{"compound": "O-vacancy defect near the interface between Si4O5N2 and Si(001)", "system": "0.3 Å into the amorphous Si4O5N2 from interface 1, total charge +1, reaction: Si-H-Si → Si-Si + H on a nearby anion", "method": "HISS", "remark": "one path at one site in one model; an end point may not be fully relaxed; the path dips below its start; the products have a lower arrangement; not checked against measurements", "reaction energy [eV]": 1.28}
{"compound": "Ga dangling bond back-bonded to three N atoms near the interface of SiO2 on the polar faces of Al0.25Ga0.75N", "system": "0.6 Å into the Al0.25Ga0.75N from interface 1, the metal face, (0001), of Al0.25Ga0.75N against SiO2, total charge 0, reaction: Ga• + HCl → Ga-Cl + H", "method": "RPBE", "remark": "one path at one site in one model; the released atom ends up bonded, not free; an end point may not be fully relaxed; may include a change elsewhere in the stack; the path dips below its start; not checked against measurements", "reaction energy [eV]": -0.25}
{"compound": "Si dangling bond (backed by one Ge, one O and one Si) near the interface of HfO2/SiO2 on Si0.75Ge0.25(001) strained to Si", "system": "0.6 Å into the Si0.75Ge0.25 from interface 1, the upper (001) face of Si0.75Ge0.25 against SiO2, total charge 0, reaction: Si• + H2S → Si-SH + H", "method": "r²SCAN", "remark": "one path at one site in one model; the released atom ends up bonded, not free; not checked against measurements", "reaction energy [eV]": 0.00}
{"compound": "unsaturated bond on a C atom bonded to three Si atoms, close to the interface of Al2O3 on 4H-SiC(0001)", "system": "0.9 Å into the 4H-SiC from interface 2, the C face, (000-1), of 4H-SiC against Al2O3, total charge 0, reaction: C• + H2 → C-H + H", "method": "RPBE", "remark": "one path at one site in one model; the released atom ends up bonded, not free; the start is hardly a minimum; the products have a lower arrangement; the same calculation in HSE06 missed its lab check", "reaction energy [eV]": -0.33}
{"compound": "V_O defect in the interface region of Al2O3 on GaN(0001)", "system": "1.1 Å into the amorphous Al2O3 from interface 2, the N face, (000-1), of GaN against Al2O3, total charge 0, reaction: among the atoms of the O vacancy + H2, a step that breaks O-Al, Al-O, Al-Al, Al-H and O-H and forms Al-O, Al-H, Al-H, Al-O, Al-H, Al-O and Al-H", "method": "r²SCAN+rVV10", "remark": "one path at one site in one model; the start differs between HSE06 and r2SCAN; not checked against measurements", "reaction energy [eV]": -2.03}
{"compound": "an As dangling bond (backed by one Al, one Ga and one In) near the interface of Al2O3 on As-terminated In0.5Ga0.5As(001)", "system": "1.0 Å into the In0.5Ga0.5As from interface 2, the lower As-terminated (001) face of In0.5Ga0.5As against Al2O3, total charge 0, reaction: As-H + H′2 → As-H′ + HH′", "method": "r²SCAN+rVV10", "remark": "one path at one site in one model; an end point may not be fully relaxed; not checked against measurements", "reaction energy [eV]": 0.00}
{"compound": "a regular Al-O bond near the interface of amorphous Al2O3 on amorphous InGaZn4O7", "system": "2.9 Å into the amorphous Al2O3 from interface 1, total charge 0, reaction: Al-O + H2O → Al-OH + H-O", "method": "HSE06", "remark": "one path at one site in one model; the bonds that change differ from those named; not checked against measurements", "reaction energy [eV]": 0.38}
{"compound": "missing O atom near the interface of amorphous SiO2 with amorphous InGaZnO4, atomistic model 2", "system": "5.4 Å into the amorphous SiO2 from interface 1, total charge 0, reaction: Si-Si + H2S → Si-SH + H-Si", "method": "RPBE", "remark": "one path at one site in one model; an end point may not be fully relaxed; the path dips below its start; not checked against measurements", "reaction energy [eV]": 0.06}
{"compound": "regular network Zn-O bond near the interface of a-InGaZn4O7 with an a-HfO2 overlayer", "system": "1.9 Å into the amorphous InGaZn4O7 from interface 2, total charge 0, reaction: among the atoms of Zn-O + HF, a step that breaks Zn-O, Zn-F, O-Hf, Hf-O and O-H and forms Zn-F, O-Hf, O-H and Hf-O", "method": "HSE06", "remark": "one path at one site in one model; may include a change elsewhere in the stack; not checked against measurements", "reaction energy [eV]": 0.38}
{"compound": "an O vacancy near the interface of monoclinic HfO2(001) on amorphous SiO2", "system": "2.2 Å into the amorphous SiO2 from interface 1, total charge 0, reaction: Si-Si + H2O → Si-OH + H-Si", "method": "RPBE", "remark": "one path at one site in one model; an end point may not be fully relaxed; may include a change elsewhere in the stack; not checked against measurements", "reaction energy [eV]": -0.78}
{"compound": "N atom with a dangling bond and two back bonds to Si near the boundary between nitridated SiO2 and the (110) Si substrate", "system": "0.3 Å into the amorphous SiO2 from interface 2, total charge +1, reaction: among the atoms of N-H + H on an anion, a step that breaks Si-Si, Si-H, Si-H and N-H and forms Si-N, Si-Si and H-H", "method": "HSE06", "remark": "one path at one site in one model; not checked against measurements", "reaction energy [eV]": 0.34}
{"compound": "regular network Ga-O bond near the interface of a-InGa3Zn2O8 with an a-HfO2 overlayer", "system": "2.2 Å into the amorphous InGa3Zn2O8 from interface 1, total charge 0, reaction: Ga-O + HF → Ga-F + H-O", "method": "HISS", "remark": "one path at one site in one model; the bonds that change differ from those named; an end point may not be fully relaxed; the path dips below its start; the path dips below its end; the products have a lower arrangement; not checked against measurements", "reaction energy [eV]": 0.16}
{"compound": "SiO2/Si0.75Ge0.25(001) strained to Si", "system": "Si dangling bond (backed by two Si and one Ge, a model of the Pb1 centre) near the interface, 1.0 Å into the Si0.75Ge0.25 from interface 1, total charge 0, reaction: Si• + HF → Si-F + H", "method": "LC-ωPBE", "remark": "one path at one site in one model; an end point may not be fully relaxed; the path dips below its start; not checked against measurements", "reaction energy [eV]": 0.57}
{"compound": "Si_2O≡Si dangling bond near the Si(001)/Al2O3 interface", "system": "0.6 Å into the Si from interface 1, the upper (001) face of Si against Al2O3, total charge 0, reaction: Si-H → bare Si + H in a nearby bond", "method": "r²SCAN", "remark": "one path at one site in one model; the same calculation in HSE06 missed its lab check", "reaction energy [eV]": 2.04}
{"compound": "an As dangling bond (backed by two Ga and one Al) near the interface of Al2O3 on As-terminated GaAs(001)", "system": "1.0 Å into the GaAs from interface 2, the lower As-terminated (001) face of GaAs against Al2O3, total charge 0, reaction: among the atoms of As• + HF, a step that breaks As-H and Al-F and forms As-H and Al-F", "method": "RPBE", "remark": "one path at one site in one model; an end point may not be fully relaxed; not checked against measurements", "reaction energy [eV]": 1.02}
{"compound": "near-interface Si dangling bond with two C and one N back-bonds at nitrided SiO2 on 4H-SiC(11-20)", "system": "0.6 Å into the 4H-SiC from interface 1, total charge -1, reaction: Si-H + H in a bond of the channel → bare Si + H2", "method": "HISS", "remark": "one path at one site in one model; the same calculation in HSE06 missed its lab check", "reaction energy [eV]": -1.31}
{"compound": "V_O defect in the interface region of a-Al2O3 on a-InGa3Zn2O8", "system": "6.7 Å into the amorphous InGa3Zn2O8 from interface 2, total charge +1, reaction: H in the O vacancy → the vacancy + H on a nearby anion", "method": "r²SCAN", "remark": "one path at one site in one model; an end point may not be fully relaxed; the path dips below its end; the products have a lower arrangement; not checked against measurements", "reaction energy [eV]": -0.29}
{"compound": "N DB with two Si back bonds and one Ga back bond near the Si3N4/Al0.25Ga0.75N interfaces on the polar faces", "system": "1.1 Å into the amorphous Si3N4 from interface 1, the metal face, (0001), of Al0.25Ga0.75N against Si3N4, total charge 0, reaction: N• + H2 → N-H + H", "method": "RPBE", "remark": "one path at one site in one model; the released atom ends up bonded, not free; not checked against measurements", "reaction energy [eV]": -1.66}
{"compound": "As3≡Ga• dangling bond near the HfO2/GaAs(110) interface", "system": "1.0 Å into the GaAs from interface 2, the lower (110) face of GaAs against HfO2, total charge 0, reaction: Ga• + HF → Ga-F + H", "method": "HISS", "remark": "one path at one site in one model; the released atom ends up bonded, not free; not checked against measurements", "reaction energy [eV]": -1.01}
{"compound": "V_O defect in the interface region of a-Al2O3 on a-InGaZnO4", "system": "6.4 Å into the amorphous InGaZnO4 from interface 1, total charge 0, reaction: the O vacancy + H2 → 2 H on its cations", "method": "r²SCAN+rVV10", "remark": "one path at one site in one model; an end point may not be fully relaxed; the path dips below its end; not checked against measurements", "reaction energy [eV]": 0.64}
{"compound": "O vacancy near an interface of the HfO2/SiO2/Si(001) stack", "system": "2.6 Å into the amorphous SiO2 from interface 1, the upper (001) face of Si against SiO2, total charge 0, reaction: among the atoms of Si-Si + HF, a step that breaks F-H and forms Hf-O, O-Hf, Si-H and Si-F", "method": "HISS", "remark": "one path at one site in one model; the reactants have a lower arrangement; not checked against measurements", "reaction energy [eV]": -4.04}
{"compound": "an N dangling bond (backed by three Al) near the interface of Al2O3 on Al0.25Ga0.75N(0001)", "system": "1.1 Å into the Al0.25Ga0.75N from interface 2, the N face, (000-1), of Al0.25Ga0.75N against Al2O3, total charge 0, reaction: N• + H2 → N-H + H", "method": "HSE06", "remark": "one path at one site in one model; the start was held apart, and is no minimum; the H2 is bound to the site; the released atom ends up bonded, not free; not checked against measurements", "reaction energy [eV]": -0.75}
{"compound": "regular network Al-O bond near the interface of a-SiO2 with an a-Al2O3 overlayer", "system": "0.6 Å into the amorphous Al2O3 from interface 1, total charge 0, reaction: Al-O + H2O → Al-OH + H-O", "method": "HSE06", "remark": "one path at one site in one model; the bonds that change differ from those named; an end point may not be fully relaxed; the path dips below its end; not checked against measurements", "reaction energy [eV]": 0.89}
{"compound": "V_O defect in the interface region of a-ZrO2 on a-Al2O3", "system": "1.9 Å into the amorphous Al2O3 from interface 1, total charge +1, reaction: H in the O vacancy → the vacancy + H on a nearby anion", "method": "HSE06", "remark": "one path at one site in one model; the reactants have a lower arrangement; the products have a lower arrangement; not checked against measurements", "reaction energy [eV]": 0.90}